First-principles data

compound; case; method; remark; Hf 4f7/2 core-level shift with respect to the substrate line [eV]
am-HfO2 with a surface F concentration of 6.7 at./nm²; "surface Hf atom (bonded to 3 O and 3 F, and to N of the adsorbate; 2.7 Å below the adsorbate-free surface's top heavy atom) beside intact adsorbed NH3, coverage 0.84 per nm²"; HSE06 ΔSCF on r2SCAN+rVV10 geometries; "its lab check passed, but had no case like this; one small patch, and a learned potential made the glass; the surface is metastable, as it has a lower form; a bond of the surface opens; less sure for a transition metal in a compound"; 0.64